Ba₃CaSe₄ (Cmmm, No. 65), on the lattice of Ba3CaTe4 by HSE06 hybrid DFT => computed band gap Eg 3.00 eV
In₃PAsN (Imm2, No. 44) by r2SCAN50 => computed band gap Eg 2.06 eV